Calculated properties

Crystal, System, Theory, Remark, 0 K thermochemical limit for the reaction [eV]
electron-induced heterolysis Hf(NCO)3 → Hf(NCO)2⁺ + NCO⁻ in the gas phase, -, B2GP-PLYP-D3(BJ)//ωB97X-D3(BJ), not checked against measurements, 8.92
F⁻ + MoO2Cl⁺ ion-pair channel of gas-phase MoO2FCl under electron impact, -, B2GP-PLYP-D3(BJ)//ωB97X-D3(BJ), not checked against measurements, 11.35
the gas-phase ion-pair formation e⁻ + Ga(O2CH)3 → Ga(O2CH)2⁺ + O2CH⁻ + e⁻, -, B2GP-PLYP-D3(BJ)//ωB97X-D3(BJ), not checked against measurements, 8.25
the gas-phase ion-pair formation e⁻ + GeCl(NH2) → GeCl⁺ + NH2⁻ + e⁻, -, PBE0-D3(BJ)//ωB97X-D3(BJ), not checked against measurements, 10.56
the gas-phase dissociative ionization e⁻ + AlMe(OEt) → Al(OEt)⁺ + CH3 + 2 e⁻, -, ωB97M-V//ωB97X-D3(BJ), not checked against measurements, 9.98
the gas-phase dissociative electron attachment e⁻ + CH3CF2CH3 → CH3CFCH3⁻ + F, "parent molecule: 2,2-difluoropropane", B2GP-PLYP-D3(BJ)//ωB97X-D3(BJ), not checked against measurements, 5.04
the gas-phase dissociative electron attachment e⁻ + MoH2F4 → MoHF4 + H⁻, -, ωB97M-V//ωB97X-D3(BJ), not checked against measurements, 0.73
gas-phase dissociative electron attachment e⁻ + AlMe(OSiH3) → AlMe + SiH3O⁻, -, r²SCAN-D4//ωB97X-D3(BJ), not checked against measurements, 1.31
the gas-phase dissociative ionization e⁻ + RuOBr3 → RuBr3 + O⁺ + 2 e⁻, -, r²SCAN-D4//ωB97X-D3(BJ), not checked against measurements, 18.27
the gas-phase dissociative ionization e⁻ + OAc → CO2⁺ + CH3 + 2 e⁻, parent molecule: the neutral radical of the acetato ligand, r²SCAN-D4//ωB97X-D3(BJ), not checked against measurements, 13.08
gas-phase dissociative electron attachment e⁻ + ZrCpCl3 → ZrCpCl2 + Cl⁻, -, ωB97M-V//ωB97X-D3(BJ), not checked against measurements, 1.11
gas-phase dissociative electron attachment e⁻ + MoF5(NHtBu) → MoF5⁻ + NHtBu, -, ωB97M-V//ωB97X-D3(BJ), not checked against measurements, -1.36
gas-phase dissociative ionization e⁻ + Mg(OEt)2 → Mg(OEt)⁺ + OEt + 2 e⁻, -, PBE0-D3(BJ)//ωB97X-D3(BJ), not checked against measurements; a structure keeps a stray imaginary mode, 11.07
gas-phase ion-pair formation e⁻ + Fe(CO)4(SMe2) → Fe(CO)3(SMe2)⁻ + CO⁺ + e⁻, -, B2GP-PLYP-D3(BJ)//ωB97X-D3(BJ), not checked against measurements; the double hybrid and the other functionals disagree; spin-contaminated, 16.29
gas-phase dissociative ionization e⁻ + AlMe3(C2H4) → AlMe2(C2H4) + CH3⁺ + 2 e⁻, -, r²SCAN-D4//ωB97X-D3(BJ), not checked against measurements, 12.48
gas-phase dissociative ionization e⁻ + MeSO3H → SO2(OH)⁺ + CH3 + 2 e⁻, parent molecule: methanesulfonic acid, r²SCAN-D4//ωB97X-D3(BJ), not checked against measurements, 12.56